## 2H-CuScO2 (P63/mmc), at 300 K
DFT-r2SCAN results
median heat-carrier MFP: 96 nm
median vg of heat-carrying phonons: 4.0 km s⁻¹
median τph (heat carriers): 26 ps

## CsKSiSeS2 (C2/m, No. 12), temperature: 300 K
r2SCAN+rVV10 results
median heat-carrier MFP: 9.8 nm
median vg of heat-carrying phonons: 1.8 km s⁻¹
median τph (heat carriers): 4.9 ps

## BaSeS2 (P-421m, No. 113), temperature: 600 K
r2SCAN+rVV10 results
median heat-carrier MFP: 14 nm
median vg of heat-carrying phonons: 2.2 km s⁻¹
median τph (heat carriers): 5.1 ps

## Gd2W2O9 (P-1), at 300 K
DFT-r2SCAN results
median heat-carrier MFP: 22 nm
median vg of heat-carrying phonons: 2.4 km s⁻¹
median τph (heat carriers): 7.9 ps

## CuCdF4 (I4/mcm), at 300 K
DFT-r2SCAN results
median heat-carrier MFP: 23 nm
median vg of heat-carrying phonons: 2.4 km s⁻¹
median τph (heat carriers): 8.3 ps

## Ca9Sn3N2 (P-3m1, No. 164), temperature: 300 K
DFT-r2SCAN results
median heat-carrier MFP: 38 nm
median vg of heat-carrying phonons: 2.6 km s⁻¹
median τph (heat carriers): 13 ps

## PtSe2 (R-3m, No. 166), temperature: 300 K
r2SCAN+rVV10 results
median heat-carrier MFP: 110 nm
median vg of heat-carrying phonons: 2.4 km s⁻¹
median τph (heat carriers): 33 ps

## CsFe2Se3 (Cmcm), at 300 K
r2SCAN+rVV10 results
median heat-carrier MFP: 9.1 nm
median vg of heat-carrying phonons: 1.4 km s⁻¹
median τph (heat carriers): 6.7 ps

## Ca2PbO4 (Pbam), at 600 K
DFT-r2SCAN results
median heat-carrier MFP: 13 nm
median vg of heat-carrying phonons: 2.8 km s⁻¹
median τph (heat carriers): 4.3 ps

## HgCd2S3 (Cmc21, No. 36), temperature: 300 K
r2SCAN+rVV10 results
median heat-carrier MFP: 11 nm
median vg of heat-carrying phonons: 1.4 km s⁻¹
median τph (heat carriers): 10 ps

## BaV(PO4)2 (C2/m), at 600 K
r2SCAN+U results
median heat-carrier MFP: 1.4 nm
median vg of heat-carrying phonons: 2.8 km s⁻¹
median τph (heat carriers): 0.49 ps

## Sr3V2O3S4 (P63, No. 173), temperature: 600 K
DFT-r2SCAN results
median heat-carrier MFP: 7.9 nm
median vg of heat-carrying phonons: 2.1 km s⁻¹
median τph (heat carriers): 3.5 ps

## Mn5Ge3 (P63/mcm), at 300 K
DFT-r2SCAN results
median heat-carrier MFP: 9.9 nm
median vg of heat-carrying phonons: 2.4 km s⁻¹
median τph (heat carriers): 5.0 ps

## Ba3Se2S (Immm, No. 71), temperature: 600 K
r2SCAN+rVV10 results
median heat-carrier MFP: 19 nm
median vg of heat-carrying phonons: 1.8 km s⁻¹
median τph (heat carriers): 9.3 ps

## α-Rb2Te, temperature: 300 K
r2SCAN+rVV10 results
median heat-carrier MFP: 3.8 nm
median vg of heat-carrying phonons: 1.1 km s⁻¹
median τph (heat carriers): 3.4 ps

## La2MoO6 (P21/c), at 300 K
DFT-r2SCAN results
median heat-carrier MFP: 21 nm
median vg of heat-carrying phonons: 2.2 km s⁻¹
median τph (heat carriers): 7.2 ps

## AgCu2PS4 (I-42m, No. 121), temperature: 300 K
DFT-r2SCAN results
median heat-carrier MFP: 11 nm
median vg of heat-carrying phonons: 1.9 km s⁻¹
median τph (heat carriers): 5.7 ps

## MgZnSe2 (Cm), at 300 K
r2SCAN+rVV10 results
median heat-carrier MFP: 120 nm
median vg of heat-carrying phonons: 2.3 km s⁻¹
median τph (heat carriers): 49 ps

## Th3P4 (I-43d, No. 220), temperature: 600 K
DFT-r2SCAN results
median heat-carrier MFP: 17 nm
median vg of heat-carrying phonons: 2.2 km s⁻¹
median τph (heat carriers): 8.7 ps

## Sr3SmRhO6 (R-3c, No. 167), temperature: 300 K
DFT-r2SCAN results
median heat-carrier MFP: 28 nm
median vg of heat-carrying phonons: 2.9 km s⁻¹
median τph (heat carriers): 7.8 ps

## Cu7Ag (Fm-3m, No. 225), temperature: 300 K
DFT-r2SCAN results
median heat-carrier MFP: 6.0 nm
median vg of heat-carrying phonons: 2.2 km s⁻¹
median τph (heat carriers): 2.7 ps

## ordered Sr0.5Ca1.5Ge (Pmc21, No. 26), temperature: 600 K
DFT-r2SCAN results
median heat-carrier MFP: 6.6 nm
median vg of heat-carrying phonons: 2.3 km s⁻¹
median τph (heat carriers): 2.6 ps

## Ca5Bi3F (I4/mcm), at 300 K
r2SCAN+rVV10 results
median heat-carrier MFP: 18 nm
median vg of heat-carrying phonons: 1.8 km s⁻¹
median τph (heat carriers): 9.7 ps

## Cu2NiMn3O8 (R-3m, No. 166), temperature: 600 K
r2SCAN+U results
median heat-carrier MFP: 11 nm
median vg of heat-carrying phonons: 3.0 km s⁻¹
median τph (heat carriers): 2.7 ps